| crystal | symmetry | theory | result |
|---|---|---|---|
| Au2In2Sn | P3m1 | GGA-PBEsol | density of states N(E) averaged over approximately E_F ± 0.4 eV 0.403 states/eV per atom |
| F4KLa | P4/mmm | r²SCAN | lowest photon energy hν with α ≥ 10 μm⁻¹ 7.713 eV; R(589 nm) 4.224 %; 589 nm refractive index 1.517; optical extinction coefficient at a wavelength of 589 nm 0.000; 193 nm refractive index 1.673; optical extinction coefficient at a wavelength of 193 nm 0.000 |